Computed values

cubic barium titanate (+2% biaxial strain in the (001) plane, other dimensions held) was studied in DFT (LDA), where its theoretical direct gap E_g,dir equals 1.790 eV. Experimentally, unstrained BaTiO3 (Pm-3m) has a band gap of 3.41 eV (thermal gap from high-temperature equilibrium conductivity (above 600 C), conductivity minimum vs PO2).
KHF2 [I4/mcm] was studied in GW (G₀W₀@PBE), where its theoretical direct gap E_g,dir equals 11.59 eV.